Calculated properties

| Compound | Space group | Theory | Remark | Enthalpy of mixing ΔH<sub>mix</sub> from the P-43m end members AgBC<sub>4</sub>N<sub>4</sub> and AgBC<sub>4</sub>P<sub>4</sub> [meV per atom] |
|---|---|---|---|---|
| AgBC<sub>4</sub>P<sub>2</sub>N<sub>2</sub> | Cmm2, No. 35 | r²SCAN | doubtful: the cell and its end members may not have kept one structure | -32.56 |